Simulation summary

With RPBE on rescaled rev-vdW-DF2 geometries, we obtain for outward migration of N at the C54-phase TiSi$_{2}$(131) surface with mixed Si/Ti termination (axes a < b < c, the most weakly bound atom of an adsorbed layer of 5.4 N atoms/nm² (4 per cell), with the others left on the surface, from its most stable site up to 2.15 Å deep to that on the surface) (remark: not checked against measurements; metastable, as a structure with a displaced host atom lies lower; a lower route may have been missed; not the effective barrier, as the route passes a lower minimum that would trap the atom) an energy of the saddle point relative to the starting site, without zero-point energy of 0.04 eV.